* the reaction Ti(N(CH3)2)2(NH3)Cl* → Ti(N(CH3)2)2(HCl)(NH2)* on N/Ti-terminated TiN(100): harmonic transition-state theory on r2SCAN+rVV10//rev-vdW-DF2 (remark: the same calculation in rev-vdW-DF2 missed its lab check on barriers) decadic logarithm of the forward rate coefficient in s⁻¹ at 200 °C -4.1, decadic logarithm of the forward rate coefficient in s⁻¹ at 300 °C -0.9, decadic logarithm of the forward rate coefficient in s⁻¹ at 400 °C 1.3